First-principles data

compound  space group  system  functional  remark  result
GaAlO₃  R3̄, no. 148  -  r2SCAN+D4  -  energy of formation -2.74 eV/atom
ordered MoS₁.₅Se₀.₅  -  2D sheet, -1.5% uniaxial strain along the shortest lattice vector  HSE06@PBE  doubtful  ionization energy 5.68 eV